Computed values

| formula | symmetry | theory | largest atomic magnetic moment [Bohr magnetons] | μ_0M_s [T] | min(E_non-FM) − EFM [meV per magnetic atom] |
|---|---|---|---|---|---|
| TiVCl6 | R3 | r²SCAN+U | 2.28 | 0.19 | 3 |